First-principles data

Within RPBE on r²SCAN geometries, amorphous Ni50Ta50 with one Ta atom replaced by Sb (mean over sites) (remark: not checked against measurements; a learned potential made the glass; only 2 sites gave a value; sites were chosen for an easy hop of the host's atom) is found to have a vacancy binding energy, E_b, with a neighbouring Ta vacancy (positive if attractive) of 0.62 eV and a vacancy-mediated migration barrier into an adjacent Ta vacancy of 0.37 eV.
amorphous Ni50Ta50 with one Ta atom replaced by Nb (mean over sites) was studied in DFT-r2SCAN (remark: not checked against measurements; a learned potential made the glass; only 1 site gave a value; sites were chosen for an easy hop of the host's atom), where its vacancy binding energy, E_b, with a neighbouring Ta vacancy (positive if attractive) equals -0.06 eV and its vacancy-mediated migration barrier into an adjacent Ta vacancy equals 0.08 eV.
Ag on Ta's site in amorphous Ta4N (mean over sites) was studied in RPBE on r²SCAN geometries (remark: not checked against measurements; a learned potential made the glass; only 2 sites gave a value; sites were chosen for an easy hop of the host's atom), where its vacancy binding energy, E_b, with a neighbouring Ta vacancy (positive if attractive) equals 0.10 eV.
Within DFT-r2SCAN, amorphous Ta50Si20N30 with one Ta atom replaced by In (mean over sites) (remark: not checked against measurements; a learned potential made the glass; sites were chosen for an easy hop of the host's atom) is found to have a vacancy binding energy, E_b, with a neighbouring Ta vacancy (positive if attractive) of 0.57 eV.
Within PBEsol on r²SCAN geometries, amorphous Ta4N5 with one Ta atom replaced by Sb (mean over sites) (remark: not checked against measurements; a learned potential made the glass; some hops differ from the host atom's; some hops don't start from their lowest state; sites were chosen for an easy hop of the host's atom) is found to have a vacancy binding energy, E_b, with a neighbouring Ta vacancy (positive if attractive) of 0.07 eV.
Within PBEsol on r²SCAN geometries, amorphous Ta4N with one Ta atom replaced by In (mean over sites) (remark: not checked against measurements; a learned potential made the glass; only 2 sites gave a value; sites were chosen for an easy hop of the host's atom) is found to have a vacancy binding energy, E_b, with a neighbouring Ta vacancy (positive if attractive) of 0.13 eV, a vacancy-mediated migration barrier into an adjacent Ta vacancy of 0.75 eV and an excess activation energy of vacancy-mediated hopping over Ta's own (hop barrier difference less vacancy binding) of -0.39 eV.
Within DFT-r2SCAN, amorphous Ta50N32O18 with one Ta atom replaced by Li (mean over sites) (remark: not checked against measurements; a learned potential made the glass; sites were chosen for an easy hop of the host's atom) is found to have a vacancy binding energy, E_b, with a neighbouring Ta vacancy (positive if attractive) of -0.34 eV and an excess activation energy of vacancy-mediated hopping over Ta's own (hop barrier difference less vacancy binding) of -0.89 eV.